NbTi2O6 (space group P-3m1); MACE-MPA-0 (machine-learned potential); lowest zone-center optical phonon frequency (negative if imaginary): 43.93 cm⁻¹
trigonal Zn₅HgS₆ (space group P3m1); SevenNet-0 (machine-learned potential); lowest zone-center optical phonon frequency (negative if imaginary): 28.83 cm⁻¹